Computed values

* MgCdSc3Ag (I4/mmm): DFT (PBEsol) bulk modulus 71 GPa
* MgHg2Zn2Se5 (#119), cadmium substitutional on magnesium, 1 in 5: HSE06 hybrid DFT lattice constant a 4.196 Å, lattice constant c 29.87 Å, mean distance from the doped site to its 4 nearest neighbours 2.641 Å, change in volume per atom 0.393 %
* PtCu (I41/amd), (001) surface, 20.9 Å film: HSE06 hybrid DFT computed band gap 0.00 eV
* Li2SrAsH (#63), neutral native lithium interstitial, 40-atom cell, from the pure elements: DFT (PBEsol) defect formation energy 1.63 eV
* KHTe (#1), selenium substitutional on tellurium (3-fold site), 16.7% Se: DFT (PBEsol) (remark: doubtful: differences from other cells or methods may come from unequal k-meshes, smearings or other settings) change in volume per atom -4.260 %
* CaMg2Zn9 (#12), aluminum substitutional on zinc (site 2 of 3), 1 in 27: HSE06 hybrid DFT density of states within about 0.4 eV of the Fermi level 0.249 states/eV per atom
* Ti3MoC4 (#139): PET-OMat-S (machine-learned potential) elastic constant C44 161.9 GPa, Poisson's ratio (Hill average) 0.225, longitudinal speed of sound in a polycrystal 9.463 km/s, transverse speed of sound in a polycrystal 5.641 km/s, elastic Debye temperature 857.8 K
* Ta2BSe2 (#166), two-dimensional structure, 1 layer: HSE06+D3(BJ) (remark: doubtful: it includes the strain energy of another functional's geometry) energy of formation -0.81 eV per atom
* CrSeI (#11), two-dimensional structure, 2 layers: DFT-LDA (remark: doubtful) mean electron mass 0.46 electron masses
* RhMn3Te8 (#166): r2SCAN+rVV10 volume 26.6 Å³ per atom
* Ti2CrCo (#123), neutral titanium-site vacancy, 32-atom cell, from the pure elements: DFT (PBEsol) defect formation energy 4.04 eV
* CrRh5 (#8): DFT (PBEsol) density of states within about 0.4 eV of the Fermi level 1.211 states/eV per atom